Computed values

* α-aluminium oxide (space group R-3c), Ga_{Al}-v_{O} pair, net spin 0 μB at charge 0 and 1 μB at charge -1: DD-r2SCAN (remark: such values missed their lab check) full width at half maximum of the emission band at 0 K for hole capture at charge -1 0.70 eV
* cubic yttrium(III) oxide, Zr_{Y} defect, on the Y site with 6 O neighbours at a mean 2.28 Å, net spin 1 μB at charge 0 and 0 μB at charge -1, in a metastable form at charge 0: r2SCAN meta-GGA (remark: the host also self-traps holes; such values missed their lab check) full width at half maximum of the emission band at 0 K for hole capture at charge -1 0.49 eV
* monoclinic zirconium oxide (space group P21/c), vanadium substituting for Zr, net spin 0 μB at charge +1 and 1 μB at charge 0: HSE06 hybrid DFT (remark: such values missed their lab check) PL FWHM (0 K, electron capture, initial charge +1) 0.60 eV
* cubic gallium antimonide, O_{Sb} defect, net spin 1 μB at charge 0 and 0 μB at charge -1, in a metastable form at charge -1: DD-r2SCAN (remark: one charge is never the lowest (negative U); such values missed their lab check) full width at half maximum of the emission band at 0 K for hole capture at charge -1 0.13 eV